First-principles data

1. monoclinic SnCs6O (space group C2/m): r2SCAN+rVV10 volumetric mass density 3.36 g cm⁻³, signed distance to the hull of all other phases (positive above) 41 meV atom⁻¹, cohesion energy 1.91 eV per atom, N(E_F) 0.18 per eV per atom
2. monoclinic Ga8La16AsN23 (space group P2): r2SCAN+rVV10 volumetric mass density 6.87 g cm⁻³, signed distance to the hull of all other phases (positive above) 57 meV atom⁻¹, cohesion energy 5.56 eV per atom
3. 1T-ZrS2 (space group P-3m1): r2SCAN+rVV10 volumetric mass density 3.76 g cm⁻³, signed distance to the hull of all other phases (positive above) -55 meV atom⁻¹, cohesion energy 5.84 eV per atom; vs expt.: density 3.87 g/cm³ (C6 (CdI2 type), 298 K), cohesive energy 5.98 eV per atom (heats of formation)
4. tetragonal Cd4CsAs3 (space group P4/mmm): r2SCAN+rVV10 volumetric mass density 6.14 g cm⁻³, signed distance to the hull of all other phases (positive above) -12 meV atom⁻¹, cohesion energy 2.27 eV per atom
5. cubic Mg3TeO6 (space group Ia-3): DFT-r2SCAN volumetric mass density 4.53 g cm⁻³, signed distance to the hull of all other phases (positive above) 28 meV atom⁻¹, cohesion energy 4.75 eV per atom; vs expt.: Mg3TeO6 (R-3): density 4.45 g/cm³ (single crystal, X-ray density, X-ray diffraction)
6. Ba8Hf3Ta4O24 (space group P-3m1): DFT-r2SCAN volumetric mass density 8.08 g cm⁻³, signed distance to the hull of all other phases (positive above) -3 meV atom⁻¹, cohesion energy 6.92 eV per atom
7. cubic perovskite BaGeO3 (space group Pm-3m): r2SCAN+rVV10 volumetric mass density 7.20 g cm⁻³, cohesion energy 5.37 eV per atom, N(E_F) 0.004 per eV per atom; vs expt.: BaGeO3 (hexagonal): density 4.73 g/cm³
8. Lu15TaW7TcO48 (space group P1): DFT-r2SCAN volumetric mass density 9.62 g cm⁻³, signed distance to the hull of all other phases (positive above) 15 meV atom⁻¹
9. cubic PtFe3N (space group Pm-3m): DFT-r2SCAN volumetric mass density 10.99 g cm⁻³, signed distance to the hull of all other phases (positive above) -7 meV atom⁻¹, cohesion energy 5.11 eV per atom, N(E_F) 0.66 per eV per atom
10. tetragonal Al4MoWLi2 (space group P4/mmm): DFT-r2SCAN volumetric mass density 5.62 g cm⁻³, signed distance to the hull of all other phases (positive above) 222 meV atom⁻¹, cohesion energy 3.92 eV per atom, N(E_F) 0.32 per eV per atom
11. tetragonal Al3IrRe (space group I4_1/amd): DFT-r2SCAN volumetric mass density 11.00 g cm⁻³, signed distance to the hull of all other phases (positive above) 71 meV atom⁻¹, cohesion energy 5.66 eV per atom, N(E_F) 0.28 per eV per atom
12. cubic SnHfSrBaO6 (space group F-43m): DFT-r2SCAN volumetric mass density 7.33 g cm⁻³, signed distance to the hull of all other phases (positive above) 19 meV atom⁻¹, cohesion energy 6.10 eV per atom
13. rhombohedral Ta4Zr3Ba8O24 (space group R-3m): DFT-r2SCAN volumetric mass density 7.09 g cm⁻³, signed distance to the hull of all other phases (positive above) 28 meV atom⁻¹, cohesion energy 6.82 eV per atom
14. tetragonal Sn2NaF5 (space group P4_2/nbc): DFT-r2SCAN volumetric mass density 4.28 g cm⁻³, signed distance to the hull of all other phases (positive above) -23 meV atom⁻¹, cohesion energy 4.08 eV per atom; vs expt.: Sn2NaF5 (tetragonal): density 4.24 g/cm³ (293 K)
15. In2TiNb12O33 (space group Cmmm): DFT-r2SCAN volumetric mass density 4.44 g cm⁻³, cohesion energy 6.53 eV per atom
16. orthorhombic GaNa3SiO5 (space group Pna2_1): DFT-r2SCAN volumetric mass density 3.23 g cm⁻³, signed distance to the hull of all other phases (positive above) 30 meV atom⁻¹, cohesion energy 4.82 eV per atom
17. chalcopyrite MgSnAs2 (space group I-42d): r2SCAN+rVV10 volumetric mass density 4.44 g cm⁻³, signed distance to the hull of all other phases (positive above) -24 meV atom⁻¹, cohesion energy 3.25 eV per atom
18. tetragonal GaCuCl4 (space group I-4): DFT-r2SCAN volumetric mass density 3.03 g cm⁻³, signed distance to the hull of all other phases (positive above) -32 meV atom⁻¹, cohesion energy 3.08 eV per atom
19. NaLaSe2 (space group C2/m): r2SCAN+rVV10 volumetric mass density 4.76 g cm⁻³, signed distance to the hull of all other phases (positive above) 38 meV atom⁻¹, cohesion energy 4.67 eV per atom
20. cubic Mg2GeTe4 (space group Fd-3m): r2SCAN+rVV10 volumetric mass density 5.06 g cm⁻³, signed distance to the hull of all other phases (positive above) 131 meV atom⁻¹, cohesion energy 3.02 eV per atom, N(E_F) 0.30 per eV per atom
21. MnSnAs2 (space group I-42d): DFT-r2SCAN volumetric mass density 5.10 g cm⁻³, signed distance to the hull of all other phases (positive above) 28 meV atom⁻¹, cohesion energy 3.29 eV per atom
22. SrCu2O3 (space group Cmmm): r2SCAN+U volumetric mass density 5.50 g cm⁻³, signed distance to the hull of all other phases (positive above) 10 meV atom⁻¹
23. tetragonal MgAg2SiS4 (space group I-42m): DFT-r2SCAN volumetric mass density 3.80 g cm⁻³, signed distance to the hull of all other phases (positive above) 29 meV atom⁻¹, cohesion energy 3.75 eV per atom
24. monoclinic ordered Sn0.75Ge0.25O2 (space group C2/c): DFT-r2SCAN volumetric mass density 6.93 g cm⁻³, signed distance to the hull of all other phases (positive above) 32 meV atom⁻¹, cohesion energy 4.86 eV per atom